Calculations on the reaction Zr* + NbCl5(g) → [1 Nb in Zr's place, with 1 Cl adsorbed]* + ZrCl4(g) at a top Zr atom (originally bonded to 6 O) on ZrO2(-111) (monoclinic phase, bare surface) (1.33 nm² cell) with HSE06-D3(BJ)//r2SCAN+rVV10 (remark: not checked against measurements) yield a ΔE_conv of -1.18 eV. With HSE06-D3(BJ)//r2SCAN+rVV10, we obtain for the reaction Al* + TaCl5(g) → [1 Ta in Al's place, with 2 Cl adsorbed]* + AlCl3(g) at a top Al atom (originally bonded to 3 O) on adsorbate-free amorphous Al2O3 (1.11 nm² cell) (remark: not checked against measurements; one patch of a glass that a learned potential made) a ΔE_conv of -1.85 eV. With HSE06-D3(BJ)//r2SCAN+rVV10, we obtain for the reaction Ga* + B(CH3)3(g) → [1 B in Ga's place]* + Ga(CH3)3(g) at a top Ga atom (originally bonded to 3 O) on clean (010)-oriented β-Ga2O3 slab (1.37 nm² cell) (remark: not checked against measurements; the surface is metastable, as it has a lower form) a ΔE_conv of -0.91 eV. Calculations on the reaction In* + MoF6(g) → [1 Mo in In's place, with 3 F adsorbed]* + InF3(g) at a top In atom (originally bonded to 5 O) on clean In2O3(111), bixbyite (D5_3) structure (1.78 nm² cell) with r2SCAN+rVV10 (remark: not checked against measurements) yield a ΔE_conv of -0.95 eV.